## CaAl2P2 (R-3m)
HSE06 results
computed bandgap energy: 0.81 eV

## Cu2BaGeSe4 (I222), +0.75% (001) biaxial strain
r²SCAN results
computed bandgap energy: 0.46 eV
lab value: unstrained Cu2BaGeSe4 (trigonal, P31): band gap 1.88 eV (single crystal)

## CsK4CuO2S (P4/mmm), on the lattice of RbK4CuO2S
HSE06 results
computed bandgap energy: 2.76 eV

## ScMg6Ca (P-6m2)
PBEsol results
computed bandgap energy: 0.00 eV

## GaAuAg2F6 (C2/m)
r²SCAN+SOC results
computed bandgap energy: 1.65 eV

## BeZn4Se2Te3 (Cm), at 2 GPa
HSE06 results
computed bandgap energy: 2.22 eV

## ordered In0.6Ga0.4P0.4Sb0.6 (R3m), ε_[0001] = -0.5%, uniaxial
HSE06 results
computed bandgap energy: 0.00 eV

## ordered Hf0.6Zr0.4S1.2Se0.8 (P3m1), at 2 GPa
HSE06+D3(BJ) results
computed bandgap energy: 0.62 eV